crystal & space group & case & theory & remark & result \\
\hline
TiBr$_2$ (titanium(II) bromide) & No. 12 & freestanding sheet, layer count 2 & r²SCAN+D3(BJ) & - & cleavage energy 0.3 J/m² \\
FeMn$_2$B$_2$ & No. 127 & - & hybrid DFT (HSE06) & - & net magnetization 1.5 Bohr magnetons per atom \\
wolframite InTaO4 & P2/c & Lu substituting for Ta, 1 in 4 & hybrid DFT (HSE06) & - & substitutional energy 4.7 eV \\
MgCd2HgTe4 & P3m1 & (11-20) surface, 9.2 Å film & DFT (r2SCAN) & - & calculated smallest direct gap 1.857 eV \\
Co$_6$Ir$_5$NiW$_4$ & No. 1 & close dopant pair & r²SCAN+rVV10 & doubtful: it includes the strain energy of another functional's geometry & E$_{int}$ of the pair (< 0 for attraction) 0.156 eV \\
ScZrZn2 & P4/mmm & - & DFT (PBEsol) & - & calculated band-gap energy 0.0 eV \\
GaMn & No. 166 & Ga-site Si (site 1 of 3), 1 in every 13 substituted & BEEF-vdW & doubtful & total spin moment per cell 30.88 Bohr magnetons \\
WNbS$_3$Se & - & freestanding sheet & DFT (LDA) & - & density of states within about 0.4 eV of the Fermi energy 0.449 states/eV per atom \\
Sr2SnO4 & Cmce & (110) surface, 7.8 Å film & DFT (PBEsol) & - & surface energy per unit area 1.1 J/m² \\
InAlS2 & C2 & (100) surface, 5.0 Å film & hybrid DFT (HSE06) & doubtful: it includes the strain energy of another functional's geometry & surface energy per unit area 0.1 J/m² \\
InSc$_2$Y$_3$N$_6$ & No. 164 & neutral Y on the Sc site, 36-atom cell, chemical potentials of the pure elements & SevenNet-0 (machine-learned potential) & - & formation enthalpy 0.4 eV \\
HfCdF$_6$ & - & film, in (001) orientation,, ≈8 Å thick, F → Br substitution at the outermost F sites & hybrid DFT (HSE06) & - & calculated band-gap energy 4.6 eV \\
NiPt$_2$Co$_3$Fe$_6$ & No. 99 & - & DFT (PBEsol) & - & elastic modulus C$_{13}$ 193.5 GPa; elastic modulus C$_{33}$ 284.9 GPa; elastic modulus C$_{44}$ 129.4 GPa; maximum spin magnetic moment on a single atom 2.886 Bohr magnetons; Hill-averaged Poisson ratio 0.315 \\
Sn$_7$Ti$_{10}$ & No. 162 & (11$\bar{2}$0) slab, 8.1 Å thick & PET-OMAD-S (machine-learned potential) & - & surface energy per unit area 1.7 J/m² \\
Hf$_2$SiGeO$_8$ & No. 119 & - & SevenNet-0 (machine-learned potential) & - & ΔE$_f$ -2.9 eV atom⁻¹ \\
Mo$_5$Se$_8$Te$_2$ & - & freestanding sheet & DFT (PBEsol) & - & electron affinity (EA) 3.7 eV \\
Mo2S3Te & C2/m & neutral Mo-on-Te antisite, 24-atom cell, from the pure elements & optB86b-vdW & doubtful: it includes the strain energy of another functional's geometry & formation enthalpy 4.3 eV \\
GaZnAu$_4$Sc$_2$ & No. 166 & - & HISS & - & calculated band-gap energy 0.0 eV \\
GaNi$_2$Zr & - & film, in (110) orientation,, ≈8 Å thick, Ga → Ge substitution at the outermost Ga sites & DFT (r2SCAN) & - & calculated band-gap energy 0.0 eV \\
Zr$_2$HfC$_3$ & No. 164 & (10$\bar{1}$0) slab, 11.4 Å thick & MACE-MPA-0 (machine-learned potential) & - & surface energy per unit area 3.4 J/m² \\
Ir$_2$TbB$_2$ & No. 70 & (010) slab, 4.6 Å thick & DFT (PBEsol) & - & net magnetization 1.2 Bohr magnetons per atom \\
SrCuBiS3 & P21/m & - & DFT (PBEsol) & doubtful & electron band mass 0.48 m_e \\
Ge3Si3C4 & Imm2 & Ga substituting for Ge (site 1 of 3), 1 in 15 & DFT (r2SCAN) & - & substitutional energy -1.1 eV \\
SnAg$_3$Mg$_4$ & No. 166 & (11$\bar{2}$0) slab, 7.1 Å thick & hybrid DFT (HSE06) & - & calculated band-gap energy 0.0 eV \\